According to r2SCAN, Hg$_{2}$SnSiP$_{4}$ (#82) has a rms displacement at 298 K (P, c) of 0.098 Å and a rms displacement at 298 K (P, perpendicular to c) of 0.094 Å.